Simulation summary

Task: estimate the r²SCAN+U, at 300 K with vibrations result for rhombohedral aluminum vanadium oxide (Al3VO6) in R-3, #148.
Answer: finite-temperature volume V at 300 K (r²SCAN+U, vibrations included) 9.01 A^3/atom